DFT results

1. a-InGaZnO$_{4}$ model prepared by cooling at 270 K/ps, In atom (neighbours O at 2.10, 2.11, 2.13 and 2.14 Å; nearest metal In at 3.12 Å; 2.18 Å from the defect) with the most spin in its sphere at an O vacancy (charge +1; the missing O was bonded to 2 In, 1 Ga and 1 Zn; nearest metals Ga at 1.9 Å, Zn at 2.0 Å, In at 2.2 Å, In at 2.3 Å and In at 3.7 Å): HSE06 on r²SCAN geometries (remark: a learned potential made the glass; it may ionize in a larger cell; this form is never the stable one in HSE06) net s spin on the atom (in its PAW sphere) 0.058 electrons, net p spin on the atom (in its PAW sphere) 0.022 electrons, net d spin on the atom (in its PAW sphere) 0.006 electrons